First-principles data

Formula; Symmetry; System; Method; Remark; Result
La2CoSi; R3m, #160; (11-20)-oriented surface, t_film = 10.1 Å; HSE06 hybrid DFT; -; E_vac − EF 2.91 eV
BaNiGe; Pnma, #62; (010)-oriented surface, t_film = 4.2 Å; HISS+SOC; -; ionization potential (IP) 2.71 eV
D0c Pt3Al; -; Mo atom occupying an Al lattice site, on 1 of 8 sublattice sites; TM; doubtful: it includes the strain energy of another functional's geometry; substitutional energy 1.49 eV
VMo2; P21/m; (010) surface, 10.9 Å film; DFT-LDA; doubtful: it includes the strain energy of another functional's geometry; γ_surf 3.24 J/m²